Calculated properties

[harmonic transition-state theory on r2SCAN+rVV10//rev-vdW-DF2] reaction Ir(hfac)(CO)2* → Ir(CO)2* + hfac* on Ir(111) precovered with 5.6 CO per nm², 1.61 nm² cell, hfac: hexafluoroacetylacetonate (remark: the same calculation in rev-vdW-DF2 missed its lab check on clean surfaces' barriers; DFT didn't follow the whole path; may be too fast, as any rise to the separated fragments isn't counted): log10 of the forward rate constant in s⁻¹ at 200 °C = 6.9, log10 of the forward rate constant in s⁻¹ at 300 °C = 8.0, log10 of the forward rate constant in s⁻¹ at 400 °C = 8.7, log10(reaction probability per collision from the gas) at 300 °C, site blocking by the layer ignored = 0.0
[r2SCAN] amorphous In-Ga-Zn-O (In:Ga:Zn = 10:1:1), O atom (bonded to 3 In and 1 Ga; 2.95 Å from the defect) at an O vacancy (charge +2; the missing O was bonded to 3 In and 1 Ga; nearest metals Ga at 2.2 Å, In at 2.3 Å, In at 2.8 Å and Ga at 3.9 Å) (remark: such values missed their lab check; a learned potential made the glass; includes a lasting rearrangement of the glass): ¹⁷O QCC (C_Q) = -2.04 MHz, electric field gradient asymmetry parameter = 0.59
[PBEsol on r2SCAN geometries] WC (P-6m2), interstitial Sb (remark: not checked against measurements; it pushes an atom of C off its site): E_sol(Sb) vs. bulk Sb = 12.80 eV
[RPBE] one adsorbed iron atom at a step with a triangular microfacet (B type) on the (111) surface of gold: energy change on moving from the terrace to the foot of the step = -0.704 eV
[PBE0-D3(BJ)//ωB97X-D3(BJ)] the gas-phase protolysis TaH2I3 + H2 → TaH3I2 + HI (remark: the same calculation in ωB97M-V missed its lab check on activation energies; the saddle lies below the separated products): enthalpy barrier at 298 K with respect to the free reactants on the singlet potential energy surface = 132.5 kJ mol⁻¹
[HSE06 (relaxed in HSE06) + transition-state theory with r2SCAN prefactors] an O vacancy holding two H in amorphous InGaZnO4 (cooled at 270 K/ps), mean over sites (remark: a learned potential made the glass; not checked against measurements; in r2SCAN it would probably ionise first at some sites): log10 of the rate per second for two H on metal sites converting to one H on metal and a hydroxyl, lowest-barrier path, charge 0, at 100 °C = -2.4, log10 of the rate per second for two H on metal sites converting to one H on metal and a hydroxyl, lowest-barrier path, charge 0, at 250 °C = 2.1, log10 of the rate per second for two H on metal sites converting to one H on metal and a hydroxyl, lowest-barrier path, charge 0, at 400 °C = 4.7
[HSE06 at r2SCAN's lattice] zinc-blende GaP (F-43m), N on P's site next to a vacancy of P, charge +1, C1 symmetry, local vibrational mode: the 2nd highest of 3: harmonic frequency calculated in the 64-atom host supercell with one k-point = 476 1/cm
[r2SCAN molecular dynamics] adsorbate-free monoclinic HfO2(-111), one impact of a neutral 50 eV Ar atom, off-normal angle 75°, line of incidence missing Hf at 0.9 Å below the top by 1.67 Å and O at 0.4 Å below the top by 1.94 Å, substrate at 0 K, at the time of maximum projectile force (remark: one trajectory, not a mean): force experienced by the projectile = 20.0 eV/Å, separation between the projectile and its nearest Hf neighbour = 1.95 Å, projectile position along the inward surface normal, with the highest host atom as zero = -0.92 Å, projectile KE = 43.81 eV
[harmonic transition-state theory on r2SCAN+rVV10//rev-vdW-DF2] surface reaction acac* + HI* → Hacac* + I* on copper (111), Hacac: acetylacetone (enol), acac: acetylacetonate (remark: the same calculation in rev-vdW-DF2 missed its lab check on barriers; no saddle, as the path falls straight to the products): log10 of the forward rate constant in site⁻¹ s⁻¹ at 200 °C and unit coverages = 13.0, log10 of the forward rate constant in site⁻¹ s⁻¹ at 300 °C and unit coverages = 13.1, log10 of the forward rate constant in site⁻¹ s⁻¹ at 400 °C and unit coverages = 12.8, log10 of the reverse rate coefficient in s⁻¹ per surface site at 300 °C, for unit coverages of the reacting species = 0.2
[G₀W₀@r2SCAN + r2SCAN relaxation energies] magnesium aluminum oxide spinel, Pb_Al (remark: spin-orbit coupling matters here, and is left out; a charge may not be stable; the host's gap may be too narrow; not converged with the cell's size; not checked against measurements): (1+/0) thermodynamic transition level above the valence band edge = 4.67 eV, (0/1-) thermodynamic transition level above the valence band edge = 4.67 eV
[optB88-vdW//rev-vdW-DF2] reaction chd* → cyclo[CH2CHCHCHCHCH]* + H* on Mo(110) precovered with 2.3 (Cp) per nm², 1.75 nm² cell, chd: 1,3-cyclohexadiene (remark: the same calculation in rev-vdW-DF2 missed its lab check on clean surfaces' barriers): reaction barrier measured from the adsorbed reactant = 0.19 eV
[r2SCAN molecular dynamics] disilicon dinitride oxide, silicon recoil atom, sinoite-type, c < b < a setting, N_3O_1 site, 200-atom supercell, 0 K, PKA direction ~3° from [100], 59° from a nearest-neighbour bond direction, impact parameter 1.5 Å to the N atom 0.9 Å ahead (remark: this method missed its lab check in oxides; a lower window of damage may have been missed; from the kinematics of one head-on collision with a free atom): threshold Xe ion energy for any lasting displacement damage = 84.6 eV, threshold electron energy for any lasting knock-on damage = 439 keV